Calculated properties

Calculations on the reaction AsH2C(CH3)3(g) → AsHC(CH3)3* + H* (dissociative adsorption; AsHC(CH3)3 goes to the In atom and H to the P atom) at two top atoms that face each other across a trough (bare In and bare P) on clean InP(110) (1.47 nm² cell) with r²SCAN+rVV10 (remark: its k-points omit Γ, so the gap may be too wide) yield an E_HOMO − E_vac of the slab before the reaction step of -5.61 eV and a lowest unoccupied energy level of the starting slab with respect to vacuum of -3.66 eV. With DFT-r2SCAN, we obtain for the C(Si)-Mg(Si) complex in 4H-silicon carbide (ground-state configuration in each charge state) (remark: the spin is unsure; its two charges lie on unlike sites or axes; not checked against measurements) a charge-state transition level (0/−1) referenced to the VBM of 0.66 eV, a pressure coefficient of ε(0/-1) − EV of -31 meV/GPa and a d[EC − ε(0/-1)]/dP of 33 meV/GPa. Calculations on gaseous Ru(Me-amd)(CO)2 (name: dicarbonyl(N,N'-dimethylacetamidinato)ruthenium) with binary-encounter-Bethe (BEB) theory on G0W0 levels//ωB97X-D3(BJ) (remark: not checked against measurements) yield a Maxwellian EII rate coefficient at kT_e = 2 eV of 1.2e-15 m³/s, a Maxwellian EII rate coefficient at kT_e = 3 eV of 7.7e-15 m³/s, a Maxwellian EII rate coefficient at kT_e = 5 eV of 4.2e-14 m³/s and a Maxwellian EII rate coefficient at kT_e = 10 eV of 2e-13 m³/s. Calculations on SiHI2* → SiHI* + I* on the Si/Ti-terminated C54-TiSi2(131) surface (lattice parameters a < b < c) with harmonic transition-state theory on optB88-vdW//rev-vdW-DF2 (remark: the same calculation in rev-vdW-DF2 missed its lab check on barriers) yield a log₁₀ of the forward rate constant kf (s⁻¹) at 200 °C of 12.4, a log₁₀ of the forward rate constant kf (s⁻¹) at 300 °C of 12.4, a log₁₀ of the forward rate constant kf (s⁻¹) at 400 °C of 12.5 and a log10 of the backward rate constant in site⁻¹ s⁻¹ at 300 °C and unit coverages of 6.1. Calculations on an N atom (bonded to 3 Si at 1.70 to 1.92 Å; 2.7 Å from the defect's centre; 1.0 Å into the amorphous Si3N4 from the interface) at an O vacancy (charge -1; spin moment 1 μB; 0.4 Å into the amorphous SiO2 from the interface) in a stack of SiO2 on Si3N4 with DFT-HSE06 (remark: one small model of the interface; the carrier is trapped on other atoms nearby) yield a ground-state N partial charge from intrinsic atomic orbitals of -1.10 e. With HISS + transition-state theory with a kT/h prefactor, we obtain for a Si dangling bond (backed by two Si and one Ge, a model of the Pb1 centre) near the interface of SiO2 on fully strained Si0.75Ge0.25(001) (a∥ = a_Si) (1.0 Å into the Si0.75Ge0.25 from interface 1, total charge -1, reaction: Si-H → bare Si + H in a nearby bond) (remark: one path at one site in one model; the products have a lower arrangement; the same calculation in HSE06 missed its lab check) a base-10 logarithm of the reverse rate constant (s⁻¹) including zero-point energy at 125 °C of 9.4 and a base-10 logarithm of the reverse rate constant (s⁻¹) including zero-point energy at 400 °C of 11.1. With harmonic transition-state theory on rev-vdW-DF2, we obtain for the surface reaction Rh(acac)3(ads) → Rh(acac)2(ads) + acac(ads) on Rh(211) at an initial O coverage of 5.6 nm⁻² (1.78 nm² cell, acac: acetylacetonate) (remark: this method missed its lab check on clean surfaces' barriers; DFT didn't follow the whole path; may be too fast, as any rise to the separated fragments isn't counted) a log₁₀ of the forward rate constant kf (s⁻¹) at 200 °C of 2.3, a log₁₀ of the forward rate constant kf (s⁻¹) at 300 °C of 4.4 and a log₁₀ of the forward rate constant kf (s⁻¹) at 400 °C of 5.8. Calculations on the etch step (*O)2Si(OH)2 + HF(g) + NH3(g) → (*O)2SiF(OH) + H2O(g) + NH3(g) (HF replacing OH, with NH3 as the proton's relay) on amorphous SiO2 with an OH coverage of 4.1 nm⁻² (Si site, starting Si-O bonds (Å): 1.60, 1.63, 1.64, 1.64, cell 1.45 nm²) with ωB97M-V//r²SCAN+rVV10 with a CCSD(T) cluster correction (remark: not checked against measurements; one patch of a glass that a learned potential made; one site of one small amorphous model; the surface is metastable, as it has a lower form) yield a ΔE_rxn (separated reactants → separated products) of -0.24 eV, an energy change from the separated reactants to the products as adsorbed, desorption not included of -1.08 eV and an E_des,total (both gaseous products) of 0.84 eV. With rev-vdW-DF2, we obtain for an ordered monolayer of the phosphonic acid C6H6F9O3P (R-PO(OH)2 → RPO3H* + ½ H2, R = 1H,1H,2H,2H-perfluorohexyl) on bare (111)-oriented platinum surface (molecules packed at 2.5 per nm², 1 to a cell) (remark: this kind of calculation missed its lab check; such changes were mostly too negative) a ΔWF upon coating of -0.23 eV. With r²SCAN+rVV10, we obtain for CoSi2(111) (Si/Co/Si trilayer termination) + 12.8 Cl/nm² (adsorbed on the bare surface) (1.10 nm² surface cell) (remark: a rebuilt layer, which a real surface needn't reach) a pre-modification mean Bader charge, lifted surface Si bonded to 3 added Cl of 0.41 e and a mean q_Bader(Si) after modification, lifted surface Si bonded to 3 added Cl atoms of 2.22 e. Calculations on a vacancy on the Si site near the SiO2-on-4H-SiC(1-100) interface (4H-SiC side of interface 1, 1.0 Å deep, C_3O_1 site) with DFT-HSE06 (remark: one site in one model; the defect moves or rebonds away from this site; this method missed its lab check) yield an isotropic C-13 hyperfine coupling of the atom with the largest spin density, charge state +1 of 149.1 MHz. Calculations on the ligand exchange Ti(CH3CH(CH3)O)4 + Si2H6 → TiH(CH3CH(CH3)O)3 + CH3CH(CH3)OSiH2SiH3 in the gas phase with transition-state theory with Eckart tunneling on ωB97M-V//ωB97X-D3(BJ) (remark: not checked against measurements) yield a log₁₀[k∞(100 °C)/(cm³ molec⁻¹ s⁻¹)] of -22.7, a log₁₀[k∞(200 °C)/(cm³ molec⁻¹ s⁻¹)] of -21.3, a log₁₀[k∞(300 °C)/(cm³ molec⁻¹ s⁻¹)] of -20.3 and a log₁₀[k∞(400 °C)/(cm³ molec⁻¹ s⁻¹)] of -19.6. With PBEsol ΔSCF on r²SCAN+rVV10 geometries, we obtain for an N atom (in C6H18N3Si; bonded to 2 C and Si, and to Si of the surface; N-C 1.49 to 1.50 Å, N-Si 2.02 Å, N-surface Si 1.81 Å) of reacted SiH(NMe2)3 (split into C6H18N3Si (on N and Si) and H (on N)) on beta-Si3N4 (0001) (clean surface) (surface coverage 0.67 nm⁻²) (remark: its lab check passed, but had no case like this; the surface is metastable, as it has a lower form; other products may be lower) an EB(N 1s) (adsorbate-free surface E_vac = 0, calibrated to one experimental line) of 405.71 eV and a N 1s BE shift from the substrate signal of 2.89 eV. Calculations on an ordered monolayer of the carboxylic acid C13H23F3O2 (R-COOH → RCOO* + ½ H2, R = 12,12,12-trifluorododecyl) on bare (110)-oriented tantalum surface (molecules packed at 3.72 per nm², 2 to a cell) with r²SCAN+rVV10 on rev-vdW-DF2 geometries (remark: not checked against measurements; a carboxylate has bent over, and binds through its carbon too) yield a per-molecule reaction energy ΔEr (from the uncoated surface and gaseous reactant, ΔEr < 0 favorable) of -4.90 eV. Calculations on the reaction C=C + NH3 → C(NH2)-CH of one molecule with one C=C bond in a-C:H with 36 at.% H (modeled as C96H54) (mean of representative bonds, n = 3) with r²SCAN on r²SCAN+rVV10 geometries (remark: barely checked against measurements; the glass is a bond-switching model; probably about 0.2 eV too low, to judge by coupled cluster on molecules) yield a transition-state energy relative to the gas-phase molecule and pristine glass of 3.52 eV and an E_act with respect to the molecule's most favorable state next to the bond of 3.36 eV. With DFT-r2SCAN, we obtain for the W(Hf)-H(i) complex in baddeleyite-type hafnium dioxide (total magnetization (μB): 2 for q = -1, 1 for q = -2, metastable minimum for q = -2) (remark: one charge would lose its carrier to a band; the host also self-traps holes; such values missed their lab check) a PL band width W(0 K) for hole capture by the -2 state of 0.50 eV.